| compound | symmetry | case | theory | result | measured |
|---|---|---|---|---|---|
| carbon (C) | Fd-3m | ε<sub>biax</sub> = +1% in the (001) plane | PBEsol | calculated E<sub>g</sub> 3.67 eV | unstrained C (diamond, Fd-3m): band gap = 5.4 eV (0 K) |
| ScP2 | P6/mmm | - | PBEsol | density of states within about 0.2 eV of the Fermi energy 0.479 states/eV per atom; mean magnitude of the group velocity on the Fermi surface 8.129 10⁵ m/s; direction-averaged Drude plasma frequency 7.621 eV; basal-plane Drude plasma energy ħω_p 8.520 eV; ω<sub>p</sub> ∥ c 5.391 eV; bulk resistivity × MFP, directional mean 7.659 10⁻¹⁶ Ω m² | - |
| wurtzite ZnSe | P63mc | - | GW (G0W0@PBE) | calculated E<sub>g</sub> 2.45 eV | band gap = 2.8 eV (wurtzite, 300 K, direct) |
| Zr<sub>3</sub>TiC<sub>4</sub> | Pm-3m | - | MS2 | density of states within about 0.4 eV of the Fermi energy 0.148 states/eV per atom | - |